With r²SCAN-D4//rev-vdW-DF2, we obtain for Cu4(C3H9O3P)4(O2CCF3)4 in the solid state (where C3H9O3P has the SMILES string COP(OC)OC) (molecular crystal, P-1, Z = 2 (primitive cell), ordered model of the disordered structure) (remark: the same calculation in rev-vdW-DF2 missed its lab check on differences between like compounds; melting and decomposition are ignored; this method overstates metal-organics' vapor pressures, on average over tenfold) a log₁₀(P_sat/Pa) at 175 °C of 0.6.
Calculations on solid Cu(C8H23Si3)(C11H20N2) (C8H23Si3 has SMILES CC[Si-]([Si](C)(C)C)[Si](C)(C)C, C11H20N2 has SMILES CC(C)(C)n1[c-][n+](C(C)(C)C)cc1) (molecular crystal, space group P-1, Z = 2 in the primitive cell) with r²SCAN-D4//rev-vdW-DF2 (remark: the same calculation in rev-vdW-DF2 missed its lab check on differences between like compounds; melting and decomposition are ignored; this method overstates metal-organics' vapor pressures, on average over tenfold) yield a log₁₀(P_sat/Pa) at 25 °C of -3.5, a log₁₀(P_sat/Pa) at 125 °C of 2.2, a log₁₀(P_sat/Pa) at 175 °C of 4.1, a log₁₀(P_sat/Pa) at 225 °C of 5.6 and a sublimation temperature at 1 Torr vapor pressure of 396 K.
With rev-vdW-DF2, we obtain for solid C12H24B2O4 (SMILES CC1(C)OB(B2OC(C)(C)C(C)(C)O2)OC1(C)C) (molecular crystal, P21/c, Z = 2 (primitive cell), ordered model of the disordered structure) (remark: this method missed its lab check on differences between like compounds; melting and decomposition are ignored; a very soft mode may overstate the entropy and pressure; this functional's sublimation energies depend on the pseudopotentials) a log₁₀(P_sat/Pa) at 25 °C of -2.6, a log₁₀(P_sat/Pa) at 75 °C of 0.1, a log₁₀(P_sat/Pa) at 125 °C of 2.1, a log₁₀(P_sat/Pa) at 175 °C of 3.7 and a sublimation temperature at 1 Torr vapor pressure of 398 K.
Calculations on solid Ga2(C4H11OSi)2(CH2SiMe3)4 (C4H11OSi has SMILES C[Si](C)(C)C[O-], CH2SiMe3 has SMILES C[Si](C)(C)[CH2-]) (molecular crystal, space group P-1, Z = 2 in the primitive cell) with PBE0-D4//rev-vdW-DF2 (remark: the same calculation in rev-vdW-DF2 missed its lab check on differences between like compounds; melting and decomposition are ignored; this method overstates metal-organics' vapor pressures, on average over tenfold) yield a log₁₀(P_sat/Pa) at 25 °C of -4.6, a log₁₀(P_sat/Pa) at 150 °C of 2.9, a log₁₀(P_sat/Pa) at 200 °C of 4.7, a log₁₀(P_sat/Pa) at 250 °C of 6.2 and a sublimation temperature at 1 Torr vapor pressure of 406 K.
With r²SCAN+rVV10//rev-vdW-DF2, we obtain for solid La(thd)3(bipy) (molecular solid in P-1, primitive cell of 2 formula units, assumed to pack like the corresponding dysprosium compound) (remark: the same calculation in rev-vdW-DF2 missed its lab check on differences between like compounds; melting and decomposition are ignored; a very soft mode may overstate the entropy and pressure) a log₁₀(P_sat/Pa) at 25 °C of -14.6, a log₁₀(P_sat/Pa) at 175 °C of -1.8, a log₁₀(P_sat/Pa) at 225 °C of 0.8, a log₁₀(P_sat/Pa) at 275 °C of 2.9 and a sublimation temperature at 1 Torr vapor pressure of 529 K.
Calculations on solid Gd(C5HMe4)3 (C5HMe4 has SMILES Cc1c(C)c(C)[cH-]c1C) (molecular solid in R-3, primitive cell of 2 formula units, assumed to pack like the corresponding yttrium compound) with r²SCAN-D4//rev-vdW-DF2 (remark: the same calculation in rev-vdW-DF2 missed its lab check on differences between like compounds; melting and decomposition are ignored; this method overstates metal-organics' vapor pressures, on average over tenfold) yield a log₁₀(P_sat/Pa) at 25 °C of -5.4, a log₁₀(P_sat/Pa) at 200 °C of 3.0, a log₁₀(P_sat/Pa) at 250 °C of 4.3, a log₁₀(P_sat/Pa) at 300 °C of 5.4 and a sublimation temperature at 1 Torr vapor pressure of 447 K.